Ag4PdCa5 (110) surface (P4/mmm), 10.2 Å film | r2SCAN meta-GGA | surface energy γ 0.65 J m⁻²